Calculated properties

formula	symmetry	system	theory	remark	result
Hf3Co8Au	R3m	-	MACE-MPA-0 (machine-learned potential)	-	elastic stiffness coefficient c44 61.91 GPa; Poisson's ratio (Voigt–Reuss–Hill average) 0.336; longitudinal wave velocity of the polycrystalline aggregate 4.657 km s⁻¹; polycrystalline transverse sound velocity 2.316 km s⁻¹; Debye temperature from elastic constants 325.3 K
SnMo2ZrSe8	P2/m	at p = 4 GPa	r²SCAN+rVV10	-	lattice parameter a 6.168 Å; b-axis length 3.545 Å; unit-cell edge length c 11.75 Å; calculated density 6.681 g/cm^3; nearest-neighbor distance averaged over all atoms 2.602 Å; shortest Mo–neighbor distance in the first coordination shell 2.564 Å
SnPt5Sb	P4/mmm	at p = 6 GPa	r2SCAN	-	density of states N(E) averaged over approximately EF ± 0.2 eV 0.390 states/eV per atom
AlFe2Mn	P4/mmm	-	RPA@PBEsol	doubtful: it includes the strain energy of another functional's geometry	ΔEf -0.1 eV/atom
Ga2Al2BAs5	R3m	-1.2% uniaxial strain along [0001]	GFN1-xTB (tight binding)	-	atomic volume 21 Å³ per atom
ZrHfB	P21/m	P21/m ordering, 64% unlike pairs	vdW-DF3-opt1	doubtful: it includes the strain energy of another functional's geometry	ΔEf -0.5 eV/atom
ordered LaIr2Ge0.5Sn1.5	P-4m2	-	PET-MAD-S 1.6 (machine-learned potential)	-	atomic volume 21 Å³ per atom
Ni5Pd4CoFe	Cm	-	PBEsol	-	atomic volume 12 Å³ per atom
Zr5Ir4Co	P4/mmm	-	PBEsol	-	atomic volume 17 Å³ per atom
Pt2Cu3Ti5	P3m1	-	PET-OMat-S (machine-learned potential)	-	compression modulus 128 GPa
ordered Hg0.2Zn0.8Se0.2Te0.8	Cm	at p = 4.5 GPa	r2SCAN	-	atomic volume 26 Å³ per atom
W3S2Se2Te2	P3m1	(0001) plane strained biaxially by -2%	r²SCAN+D3(BJ)	-	strain perpendicular to the (0001) plane 0.701 %